{"compound": "reactant complex of the gas-phase ligand exchange Ni(CH2CHCH2)Cp + AlCl3 → Ni(CH2CHCH2)Cl + AlCpCl2", "system": "calculated as a singlet", "method": "ωB97X-D3(BJ)", "remark": "spin-contaminated", "length of the Ni–C bond that is cleaved in the reaction [Å]": 2.06, "Ni-C MBO (bond broken on reaction)": 2.08, "length of the Al–Cl bond that is cleaved in the reaction [Å]": 2.25, "Al-Cl MBO (bond broken on reaction)": 0.69, "nickel–chlorine distance for the bond that the reaction forms [Å]": 2.25, "bond order (Mayer) of the Ni–Cl bond formed on going from reactants to products": 0.59}
{"compound": "adsorbate-free Cu (111) facet", "system": "C atom (bonded to 3 H and C) of intact adsorbed MeCHO, adsorbed at a surface density of 1.14 × 10¹⁴ per cm²", "method": "r²SCAN ΔSCF on r²SCAN+rVV10 geometries", "remark": "not checked against measurements", "initial-state part of the C 1s shift (relative to C bonded to 3 H and C in gaseous MeCHO, after adding the adsorbate-free surface's work function) [eV]": 1.42}
{"compound": "amorphous In-Ga oxide (In:Ga = 1:1)", "system": "O atom (bonded to 2 In and 1 Ga; to 3 In and 1 Ga without the defect; 2.06 Å from the defect) at an O vacancy (charge +2; the missing O was bonded to 1 In and 2 Ga; nearest metals In at 2.1 Å, Ga at 2.2 Å, Ga at 2.3 Å, Ga at 2.7 Å and Ga at 3.2 Å)", "method": "HSE06 on r²SCAN geometries", "remark": "such values missed their lab check; a learned potential made the glass; includes a lasting rearrangement of the glass", "¹⁷O quadrupole coupling C_Q (eQV_zz/h) [MHz]": -3.56}
{"compound": "the reaction Al(N(CH3)3)* → Al* + N(CH3)3* on Mo(110)", "method": "r²SCAN+rVV10//rev-vdW-DF2", "remark": "this method puts whole depositions too far uphill", "reaction energy with each species adsorbed separately [eV]": 0.34}
{"compound": "bare C54-TiSi2(001)", "system": "N atom (in C12H29N3Ta; bonded to C and Ta) of reacted Ta(NtBu)(NEt2)3 (split into C12H29N3Ta (on Si and Ti) and C4H10N (on Si and Ti)), coverage 0.64 per nm²", "method": "r²SCAN on r²SCAN+rVV10 geometries", "remark": "the thin slab distorts; the surface is metastable, as it has a lower form; other products may be lower", "N Bader charge (ground state) [e]": -1.26, "Bader charge on core-ionised N, counting the hole's positive charge [e]": -1.17, "adsorbate's uptake of Bader electrons in response to core ionisation (overstates the charge transfer)": 0.75}
{"compound": "cyclo[CCCH2CHCHCHCH2CH] adsorbed on Rh(111)", "method": "r²SCAN+rVV10//rev-vdW-DF2", "remark": "the same calculation in rev-vdW-DF2 missed its lab check; the slab's lower magnetic state isn't used", "E_f (vs. CH4(g), H2(g)) [eV]": 7.86}
{"compound": "F-43m GaAs containing 8.1×10²⁰ cm⁻³ of Sn_Ga defects (3.7% of Ga sites)", "system": "periodic charge-neutral doping, pristine r2SCAN lattice constants, SOC not included", "method": "TASK on r²SCAN geometries", "remark": "not checked against measurements", "number of delocalised electrons contributed per dopant": 1}
{"compound": "O interstitial in low-density amorphous InGaZnO4 (5.24 g/cm³)", "system": "peroxide site, bond lengths at q = 0: O–In 2.18 and 2.21 Å on one end, O–Ga 1.96 Å and O–In 2.22 Å on the other", "method": "HISS", "remark": "a learned potential made the glass; not checked against measurements, and a related check on crystals missed; a single hole may be bound too weakly; one site in one model; a lower form of another sort isn't counted", "(-1/0) level's depth below the conduction band minimum [eV]": 0.98, "(-2/-1) level's depth below the conduction band minimum [eV]": 2.44, "(-1/0) level relative to the valence band maximum [eV]": 2.47, "(-2/-1) level relative to the valence band maximum [eV]": 1.01}
{"compound": "Σ37 (743)[-111] symmetric tilt grain boundary in CsCl-type RhAl", "method": "r²SCAN", "remark": "may depend on the cell's size", "minimum Al-Al distance [Å]": 2.62, "shortest Al–Rh interatomic distance [Å]": 2.42, "minimum Rh-Rh distance [Å]": 2.67}
{"compound": "the gas-phase dissociative electron attachment e⁻ + WFCl4 → WCl4 + F⁻", "method": "ωB97M-V//ωB97X-D3(BJ)", "remark": "not checked against measurements", "Eth (thermochemical, 0 K) [eV]": 0.90}
{"compound": "clean RuAl(110)", "system": "C atom (in C5MoO5; bonded to O and Mo; one of 2 alike) of reacted Mo(CO)6 (split into C5MoO5 (on Al and Ru) and CO (on Al and Ru)), adsorbed at a surface density of 1.00 × 10¹⁴ per cm²", "method": "RPBE ΔSCF on r²SCAN+rVV10 geometries", "remark": "not checked against measurements; other products may be lower", "chemical shift ΔEb of the C 1s photoelectron line after adding the work function of the surface without adsorbates, taking C attached to O and Mo in gas-phase Mo hexacarbonyl as zero [eV]": -2.92}
{"compound": "cubic indium antimonide", "space_group": "F-43m, No. 216", "system": "In-site Sc at the (111) ISF, q = 0", "method": "r²SCAN (VASP)", "relaxation volume at a bulk-like site far from the fault plane [Å3]": 1.7}
{"compound": "β-Si3N4(0001) with 6.0 NH2 and 6.0 NH per nm²", "system": "reaction N-H* + ZrCp(NMe2)3 → N-Zr(C5H5)(NMe2)2* + HNMe2 (first ligand exchange), 1.50 nm² cell", "method": "rev-vdW-DF2//r²SCAN+rVV10", "remark": "not checked against measurements; includes a rearrangement after desorption", "energy cost of desorbing the gaseous product from the surface [eV]": -0.46}
{"compound": "baddeleyite-type hafnium oxide", "system": "missing O atom neighboring a substitutional In impurity at the Hf site, q = +1, 3-fold coordinated O site, host O–Hf bond lengths 2.04–2.14 Å", "method": "r²SCAN", "Bader charge on a single O atom at 2.1 Å from the defect centre [e]": -1.28, "Bader charge on a single O atom at 2.2 Å from the defect centre [e]": -1.28, "Bader charge on a single O atom at 2.3 Å from the defect centre [e]": -1.32, "Bader charge on a single O atom at 2.4 Å from the defect centre [e]": -1.33, "Bader charge on a single Hf atom at 2.8 Å from the defect centre [e]": 2.61, "Bader charge on a single O atom at 2.9 Å from the defect centre [e]": -1.31}
{"compound": "cubic silver", "space_group": "Fm-3m, No. 225", "system": "O–vacancy complex, O coordinated by 4 Ag, vacancy formation energy included, O from H2O releasing H2", "method": "PBEsol on rescaled r²SCAN geometries", "remark": "not checked against measurements", "heat of solution without zero-point correction [eV]": 3.20, "solution energy including r2SCAN zero-point energy [eV]": 2.94}
{"compound": "bare GaN(10-10)", "system": "etch step NF3(g) → 3 F (each on 1 Ga) + N (on 1 N), which frees N2 (NF3 breaking its N-F bond), 0.99 nm² cell", "method": "r²SCAN+rVV10", "scissile F–N bond length in the transition structure [Å]": 1.63, "TS imaginary frequency (lower bound) [cm^-1]": 260}